Calculated properties

Si3H8 adsorbed on Si-terminated MnP-structured RhSi(011) (b < a < c) precovered with 12.6 Si nm⁻², 1.58 nm² cell; optB88-vdW//rev-vdW-DF2 (remark: the same calculation in rev-vdW-DF2 missed its lab check on clean surfaces; an adsorbed state may be short-lived; it may split as it lands; the search may have missed a lower arrangement of the layer; it binds differently on the clean surface); change in adsorbate binding energy from the clean surface (positive = weakened, negative = strengthened): 0.19 eV
thermal ALD of MoSi2 on Si-terminated hexagonal MoSi2(10-11) from Mo(C6H6)2, then SiCl4, then H2, doses: 10 Pa for 2 s then 100 Pa for 10 s then 100 Pa for 10 s, with 5 s purges; a mean-field microkinetic model on rev-vdW-DF2 (worse than guessing on published processes) (remark: this model missed its lab check; the model has no sink for the precursor's carbon, so any that stays limits growth; no growth of MoSi2; that may be false, as this functional puts deposition too far uphill; the lack of growth may be false, as a ligand can't leave in the model); net Mo loading per cycle at T = 100 °C: 0.00 atoms/nm²; net Si loading per cycle at T = 100 °C: 0.00 atoms/nm²; net Mo loading per cycle at T = 200 °C: 0.00 atoms/nm²; net Si loading per cycle at T = 200 °C: 0.00 atoms/nm²
amorphous In-Ga-Zn oxide (In:Ga:Zn = 1:3:6), Zn atom (neighbours O at 1.93, 1.98 and 2.04 Å; nearest metal Zn at 2.80 Å; 1.58 Å from the defect) at an O vacancy with one H 2.4 Å away (charge 0; as H on metal; the missing O was bonded to 1 Ga and 2 Zn; the metals nearest to the vacant site are Zn at 1.6 Å, Ga at 1.8 Å, Ga at 2.7 Å, Zn at 2.9 Å and Zn at 3.4 Å); HSE06 on r2SCAN geometries (remark: a learned potential made the glass; this form is never the stable one in HSE06); N_s↑ − N_s↓ in the atom's PAW sphere: 0.068 electrons; on-site p spin magnetisation within the PAW radius: 0.058 electrons; net spin of d character in the atom's projector augmented-wave sphere: 0.000 electrons
elementary step Mo(PF3)* → Mo* + PF3* on the Si-terminated Mo5Si3(110) slab; harmonic transition-state theory on r2SCAN+rVV10//rev-vdW-DF2 (remark: the same calculation in rev-vdW-DF2 missed its lab check on barriers); log10 of the reverse reaction rate per site in s⁻¹ at unit coverages and 300 °C: 4.6
inward hopping of H at the Si termination of PtSi(011), axes b < a < c, the most weakly bound atom of an adsorbed layer of 10.1 H atoms/nm² (8 per cell), with the others left on the surface, from its most stable site on the surface to that up to 2.37 Å deep; BEEF-vdW on rescaled rev-vdW-DF2 geometries (remark: not checked against measurements; metastable, as a structure with two adatoms bonded lies lower); overall activation barrier E_a (not ZPE-corrected): 1.37 eV
reaction of Si(NH2)(OSiH3)2(NHSiH3) with H2O2 in water to give SiH3(NH2) and Si(NH2)(OOH)(OSiH3)2, undissociated molecules at 1 mol/L in pure water, no explicit solvent; r2SCAN-D4/SMD//B3LYP-D4 (remark: checked against only a few measurements); reaction Gibbs energy Δ_rG at 25 °C: -20.2 kJ/mol
wurtzite GaN [P63mc], B–Mg defect pair (BGa–MgGa), charge 0, C1 symmetry, local vibrational mode: the 8th highest of 9, in a phonon gap; r2SCAN meta-GGA (remark: its lab check passed, but had no case like this); harmonic wavenumber ν̃: 427 cm-1; harmonic wavenumber ν̃ after ¹¹B → ¹⁰B isotope substitution of the defect boron atom: 432 cm-1; harmonic wavenumber after ¹⁴N → ¹⁵N isotope substitution at an N site 1.55 Å from the defect B atom: 423 cm-1
a-HfO2 surface at a coverage of 6.7 OH/nm², band of the O-H stretch of hydrogen-bonded OH bonded to two Hf (one mode per cell) at the reacting site before the step O-H* + HfCl4 → O-HfCl3* + HCl, 1.2 nm² cell; DFT (PBEsol) (remark: such values missed their lab check in r2SCAN+rVV10; one small patch, and a learned potential made the glass); band position (harmonic approximation): 3331 cm-1